| Compound | Space group | System | Method | Result |
|---|---|---|---|---|
| GaO | Pnma | - | r2SCAN+rVV10 | density 5.86 g/cm³; energy above competing phases 66 meV/atom; cohesive energy 4.67 eV/atom |
| monoclinic BiRuF7 | #14 | - | r2SCAN+rVV10 | volume 13 Å³/atom |
| LaCoNi4 | Cmmm | double counting: fixed, bands: pbesol, kelvin: 600 | PBEsol+DMFT at 600 K with a fixed double counting | magnetic ions' share of the states at the poorer edge of the gap by DMFT, taken as 0 if there is no gap or a wide band sets it 0.00 % |
| Zn2Ti2O5 | P-3m1 | - | r2SCAN+U | formation energy -2.5 eV/atom |